Computed values

Crystal	Symmetry	Functional	Computed minimum vertical band gap [eV]
Mg2SnSiO6	R3	HSE06	5.176